DFT results

formula, symmetry, functional, result
Hf2ZrPd4As4, Pm, r²SCAN, elastic constant (C46) 0.6 GPa
moskvinite-(Y) (KNa2YSi6O15), -, r²SCAN, elastic constant (C44) 48.0 GPa; elastic constant (C55) 25.1 GPa; elastic constant (C66) 50.9 GPa
SrCaZn2Ga2, P-3m1, r²SCAN, elastic constant (C11) 128 GPa; elastic constant (C12) 22.5 GPa; elastic constant (C13) 20.4 GPa; elastic constant (C33) 71.8 GPa; elastic constant (C44) 29.8 GPa; elastic constant (C14) 0.3 GPa
ScCoNiP2, I-4m2, r²SCAN, elastic constant (C11) 290 GPa; elastic constant (C12) 70.3 GPa; elastic constant (C13) 130 GPa; elastic constant (C33) 293 GPa; elastic constant (C44) 106 GPa; elastic constant (C66) 79.7 GPa
Pd9ZnBi2, P4/mmm, r²SCAN, elastic constant (C11) 196 GPa; elastic constant (C12) 133 GPa; elastic constant (C13) 128 GPa; elastic constant (C33) 189 GPa; elastic constant (C44) 61.2 GPa; elastic constant (C66) 54.9 GPa
Hf2SiAsTe2, P-4m2, r²SCAN+rVV10, elastic constant (C11) 170 GPa; elastic constant (C12) 39.1 GPa; elastic constant (C13) 21.7 GPa; elastic constant (C33) 46.6 GPa; elastic constant (C44) 22.0 GPa; elastic constant (C66) 67.9 GPa
tantalum dioxide, P21/c, r²SCAN, elastic constant (C44) 118 GPa; elastic constant (C55) 96.9 GPa; elastic constant (C66) 99.0 GPa; elastic constant (C15) 38.1 GPa; elastic constant (C25) 0.7 GPa; elastic constant (C35) 26.7 GPa
Ca2Ru2Si2B, C2/m, r²SCAN, elastic constant (C11) 124 GPa; elastic constant (C12) 59.5 GPa; elastic constant (C13) 51.0 GPa; elastic constant (C22) 196 GPa; elastic constant (C23) 56.0 GPa; elastic constant (C33) 179 GPa